Computed values

Task: estimate the DFT (LDA) result for Hf₃Ge₂(100) surface [P4/mbm] (3.5 Å thick).
Answer: work function φ 4.24 eV

Task: estimate the r2SCAN+D3(BJ) result for a sheet of HfZrSe2Te2 [P2/m] (1 layer).
Answer: work function φ 5.00 eV

Task: estimate the DFT-PBE result for a (100)-oriented film of Mo₃Ti₂ (thickness ≈ 13 Å, indexed as {211} in the underlying cubic cell, Ta substituted for the outermost Ti).
Answer: work function φ 3.33 eV

Task: estimate the DFT-PBE result for Ni₃Pd₂Co(010) surface [Amm2] (7.5 Å thick).
Answer: work function φ 4.87 eV

Q: What does DFT (LDA) give for the (100) surface of SrAg2AlSb [I4mm] (4.4 Å film)?
A: The work function φ is 4.10 eV.

Task: estimate the DFT (LDA) result for WTi(100) surface [Cmmm] (9.4 Å thick).
Answer: work function φ 4.07 eV

Q: What does DFT-PBEsol give for monoclinic TcO₂(010) surface (4.8 Å thick)?
A: The work function φ is 5.35 eV.

Task: estimate the DFT-PBEsol result for the (100) surface of Pt2GeSi [Pmn21] (7.3 Å film).
Answer: work function φ 4.85 eV